a film of hexagonal YCu5(10-10) on cubic BaSnO3(100) was studied in r2SCAN+rVV10 with HSE06 band edges (remark: this method failed a lab check: a barrier's change between two metals on one substrate), where its electron Schottky barrier equals -0.744 eV and its hole Schottky barrier equals 3.33 eV. Within r²SCAN, the Co-Ni compound Co3Ni5 [P2/m] is found to have a net spin moment of 1.1 μ_B/atom. Ca2PbHfO6 (calcium lead hafnium oxide) [P21/m] was studied in GGA-PBEsol, where its computed smallest direct gap equals 2.13 eV. Within r²SCAN, the Ta-Re compound TaRe [Pm-3m] is found to have a heat of formation of -0.5 eV per atom. Tl2Hg4Zn3Sn3O16 [P2] was studied in r²SCAN, where its calculated density equals 8.76 g cm⁻³, its energy relative to competing phases equals 49 meV per atom and its energy of cohesion equals 3.47 eV per atom. the hexagonal GaN(11-20)/orthorhombic InGaN2(010) [wurtzite (10-10)] interface was studied in r2SCAN+rVV10, where its work of interfacial separation equals 1.98 J/m^2, its shortest interfacial contact distance equals 1.54 Å and its interface dipole potential equals -0.269 eV. Within HSE06 + SOC, an In0.75Al0.25As/In0.1875Al0.8125As0.75Sb0.25 heterostructure (substrate: In0.75Al0.25As(001)) is found to have a CBO (In0.1875Al0.8125As0.75Sb0.25 relative to In0.75Al0.25As) of 0.749 eV, a VBO (In0.75Al0.25As relative to In0.1875Al0.8125As0.75Sb0.25) of -0.0842 eV, a computed band gap Eg of In0.75Al0.25As of 0.851 eV and a computed band gap Eg of In0.1875Al0.8125As0.75Sb0.25 of 1.52 eV. the hexagonal AuSn(10-10)/hexagonal WS2(0001) interface was studied in r2SCAN+rVV10 (remark: this method failed a lab check: work of separation), where its work of interfacial separation equals 0.354 J/m^2.